Simulation summary

Crystal & Space group & System & Theory & Remark & Result \\
\hline
bixbyite diindium trioxide & Ia$\bar{3}$, #206 & defect pair of the In vacancy and H in an interstitial position ($\mathrm{V_{In}}$–$\mathrm{H_{i}}$), in its lowest form at each charge & DFT-r2SCAN & not checked against measurements & lowest principal elastic dipole moment at charge -2 and E$_{F}$ = E$_{v}$ (positive sign: defect expands the lattice) -1.2 eV; middle eigenvalue of the elastic dipole tensor, charge state -2, E$_{F}$ at the valence band maximum (positive for lattice expansion) 3.8 eV; largest principal value of the elastic dipole tensor in charge state -2 with the Fermi level at the VBM (positive for lattice expansion) 4.4 eV \\
3C-SiC & F-43m & interstitial Cl, in the lowest form on its migration path & DFT-HSE06 & a rival form or path lies close; not checked against measurements & lowest principal elastic dipole moment at charge +1 and E$_{F}$ = E$_{v}$ (positive sign: defect expands the lattice) 10.0 eV; middle eigenvalue of the elastic dipole tensor, charge state +1, E$_{F}$ at the valence band maximum (positive for lattice expansion) 13.6 eV; largest principal value of the elastic dipole tensor in charge state +1 with the Fermi level at the VBM (positive for lattice expansion) 51.6 eV \\
beta-Ga2O3 & C2/m & Li on Ga's site, in its lowest form at each charge & DD-r2SCAN & not checked against measurements & lowest principal elastic dipole moment at charge -2 and E$_{F}$ = E$_{v}$ (positive sign: defect expands the lattice) 3.3 eV; middle eigenvalue of the elastic dipole tensor, charge state -2, E$_{F}$ at the valence band maximum (positive for lattice expansion) 3.5 eV; largest principal value of the elastic dipole tensor in charge state -2 with the Fermi level at the VBM (positive for lattice expansion) 5.5 eV \\
quartz (silicon(IV) oxide) & P3$_{2}$21, #154 & N on the O site ($\mathrm{N_{O}}$), in its lowest form at each charge & DFT-r2SCAN & not checked against measurements & lowest principal elastic dipole moment at charge -1 and E$_{F}$ = E$_{v}$ (positive sign: defect expands the lattice) -1.1 eV; middle eigenvalue of the elastic dipole tensor, charge state -1, E$_{F}$ at the valence band maximum (positive for lattice expansion) 0.6 eV; largest principal value of the elastic dipole tensor in charge state -1 with the Fermi level at the VBM (positive for lattice expansion) 3.4 eV \\
aluminium nitride & - & defect pair of B on the Al site and the N vacancy ($\mathrm{B_{Al}}$–$\mathrm{V_{N}}$), in its lowest form at each charge & DFT-r2SCAN & not checked against measurements & lowest principal elastic dipole moment at charge +1 and E$_{F}$ = E$_{v}$ (positive sign: defect expands the lattice) -19.1 eV; middle eigenvalue of the elastic dipole tensor, charge state +1, E$_{F}$ at the valence band maximum (positive for lattice expansion) -12.3 eV; largest principal value of the elastic dipole tensor in charge state +1 with the Fermi level at the VBM (positive for lattice expansion) -1.6 eV \\
monoclinic indium gallium zinc oxide & P2/m, #10 & defect pair of N on the O site and the Zn vacancy ($\mathrm{N_{O}}$–$\mathrm{V_{Zn}}$), with its cations ordered, in its lowest form at each charge & DFT-HSE06 & the supercell may bias an open shell's anisotropy; not checked against measurements & lowest principal elastic dipole moment at charge -2 and E$_{F}$ = E$_{v}$ (positive sign: defect expands the lattice) -2.3 eV; middle eigenvalue of the elastic dipole tensor, charge state -2, E$_{F}$ at the valence band maximum (positive for lattice expansion) 5.7 eV; largest principal value of the elastic dipole tensor in charge state -2 with the Fermi level at the VBM (positive for lattice expansion) 7.8 eV \\
diamond cubic Si & Fd-3m & B on Si's site next to Te on Si's site, in its lowest form at each charge & DFT-HSE06 & - & P$_{min}$ (q = 0), lowest principal value of the elastic dipole tensor P$_{ij}$ (P > 0 for expansion) -3.8 eV; intermediate eigenvalue of the elastic dipole tensor in charge state 0 (positive for lattice expansion) -3.8 eV; largest principal value of the elastic dipole tensor in charge state 0 (positive for lattice expansion) -2.0 eV \\
zinc blende boron nitride & - & defect pair of C on the N site and the N vacancy ($\mathrm{C_{N}}$–$\mathrm{V_{N}}$), in its lowest form at each charge & DFT-r2SCAN & not checked against measurements & lowest principal elastic dipole moment at charge +1 and E$_{F}$ = E$_{v}$ (positive sign: defect expands the lattice) 6.1 eV; middle eigenvalue of the elastic dipole tensor, charge state +1, E$_{F}$ at the valence band maximum (positive for lattice expansion) 8.9 eV; largest principal value of the elastic dipole tensor in charge state +1 with the Fermi level at the VBM (positive for lattice expansion) 11.4 eV \\
zinc blende Si$_{0.5}$Ge$_{0.5}$ & - & Mn on the Si site ($\mathrm{Mn_{Si}}$), an ordered alloy, in its lowest form at each charge & DFT-HSE06 & not checked against measurements & lowest principal elastic dipole moment at charge -1 and E$_{F}$ = E$_{v}$ (positive sign: defect expands the lattice) -1.4 eV; middle eigenvalue of the elastic dipole tensor, charge state -1, E$_{F}$ at the valence band maximum (positive for lattice expansion) 6.7 eV; largest principal value of the elastic dipole tensor in charge state -1 with the Fermi level at the VBM (positive for lattice expansion) 6.7 eV \\
α-Al2O3 & R-3c & Sb on Al's site, in its lowest form at each charge & DFT-HSE06 & the supercell may bias an open shell's anisotropy; not checked against measurements & lowest principal elastic dipole moment at charge -1 and E$_{F}$ = E$_{v}$ (positive sign: defect expands the lattice) 16.1 eV; middle eigenvalue of the elastic dipole tensor, charge state -1, E$_{F}$ at the valence band maximum (positive for lattice expansion) 36.5 eV; largest principal value of the elastic dipole tensor in charge state -1 with the Fermi level at the VBM (positive for lattice expansion) 36.5 eV \\
hexagonal La2O3 & P-3m1 & interstitial Sn, in the lowest form on its migration path & DFT-PBEsol & not checked against measurements & P$_{min}$ (q = 0), lowest principal value of the elastic dipole tensor P$_{ij}$ (P > 0 for expansion) 18.6 eV; intermediate eigenvalue of the elastic dipole tensor in charge state 0 (positive for lattice expansion) 27.7 eV; largest principal value of the elastic dipole tensor in charge state 0 (positive for lattice expansion) 33.2 eV \\
m-zirconium(IV) oxide & - & Pt on the Zr site ($\mathrm{Pt_{Zr}}$), in its lowest form at each charge & DD-r2SCAN & the supercell may bias an open shell's anisotropy; not checked against measurements & lowest principal elastic dipole moment at charge +1 and E$_{F}$ = E$_{v}$ (positive sign: defect expands the lattice) -9.8 eV; middle eigenvalue of the elastic dipole tensor, charge state +1, E$_{F}$ at the valence band maximum (positive for lattice expansion) -1.1 eV; largest principal value of the elastic dipole tensor in charge state +1 with the Fermi level at the VBM (positive for lattice expansion) 8.8 eV \\
gallium mononitride & - & defect pair of B on the Ga site and Li on the Ga site ($\mathrm{B_{Ga}}$–$\mathrm{Li_{Ga}}$), in its lowest form at each charge & DD-r2SCAN & not checked against measurements & lowest principal elastic dipole moment at charge -2 and E$_{F}$ = E$_{v}$ (positive sign: defect expands the lattice) -17.6 eV; middle eigenvalue of the elastic dipole tensor, charge state -2, E$_{F}$ at the valence band maximum (positive for lattice expansion) -13.3 eV; largest principal value of the elastic dipole tensor in charge state -2 with the Fermi level at the VBM (positive for lattice expansion) -12.0 eV \\
ferroelectric orthorhombic hafnium(IV) oxide & - & defect pair of an O interstitial and an O interstitial ($\mathrm{O_{i}}$–$\mathrm{O_{i}}$), in its lowest form at each charge & DFT-r2SCAN & not checked against measurements & lowest principal elastic dipole moment at charge +2 and E$_{F}$ = E$_{v}$ (positive sign: defect expands the lattice) 13.6 eV; middle eigenvalue of the elastic dipole tensor, charge state +2, E$_{F}$ at the valence band maximum (positive for lattice expansion) 23.0 eV; largest principal value of the elastic dipole tensor in charge state +2 with the Fermi level at the VBM (positive for lattice expansion) 35.8 eV \\
cubic carbon & Fd$\bar{3}$m, #227 & defect pair of B at a substitutional site and Mg at a substitutional site ($\mathrm{B_{C}}$–$\mathrm{Mg_{C}}$), in its lowest form at each charge & DFT-r2SCAN & - & lowest principal elastic dipole moment at charge -1 and E$_{F}$ = E$_{v}$ (positive sign: defect expands the lattice) 23.2 eV; middle eigenvalue of the elastic dipole tensor, charge state -1, E$_{F}$ at the valence band maximum (positive for lattice expansion) 36.7 eV; largest principal value of the elastic dipole tensor in charge state -1 with the Fermi level at the VBM (positive for lattice expansion) 36.7 eV \\
C11b moly disilicide & - & Pt on the Mo site ($\mathrm{Pt_{Mo}}$) & DFT-PBEsol & not checked against measurements & lowest eigenvalue of the elastic dipole tensor (positive for lattice expansion) -0.5 eV; intermediate eigenvalue of the elastic dipole tensor (positive for lattice expansion) 4.9 eV; elastic dipole tensor, max. principal value (> 0 for expansion) 4.9 eV \\